First-principles data

- cubic AuCu4Zr (space group F-43m, #216), Cu_Au (q = 0), 24-atom simulation cell, with respect to the elemental phases: r2SCAN-L (remark: doubtful: it includes the strain energy of another functional's geometry) E_form 0.7 eV
- Hf2ZrTiPt4S16 (space group C2/m): AK13 (remark: doubtful) average electron effective mass 1.06 m_0
- Fe4Ir4Mn4AlGa3 (space group P-43m): LDA density of states N(E) averaged over approximately EF ± 0.4 eV 1.128 states/eV per atom, spin polarization near the Fermi level 15.54 %, maximum spin magnetic moment on a single atom 2.439 μB
- monoclinic Cl2Se2Zr (space group C2/m, #12): HSE12 calculated smallest valence-to-conduction band gap at the same k-point 2.277 eV
- tetragonal Ge2HfNb2Ti(100) surface (space group I4mm, #107), 7.6 Å slab: PBEsol E_surf 2.4 J m-2
- monoclinic MgO6V2 (space group C2/m, #12): PBEsol (remark: doubtful) average electron effective mass 2.69 m_0
- monoclinic N4TaTi2Zr (space group P2/m, #10), vanadium dopant on a Ta site, 1 out of 4: r2SCAN+D3(BJ) (remark: doubtful) M_tot per cell 1.614 μB
- orthorhombic Ag3AsS4 (space group Pmn2_1, #31), W_Ag (site 2 of 2), 1 out of 12: PBEsol calculated largest Eg near the Fermi energy 0.716 eV, calculated HOMO-LUMO energy gap ΔEHL 0.000 eV